Simulation summary

Within r²SCAN, MgAl2ZrN4 (Pc) is found to have a theoretical density of 3.88 g/cm^3, an energy above the lowest-energy combination of other phases of 102 meV/atom and a cohesive energy (E_coh) of 5.74 eV per atom.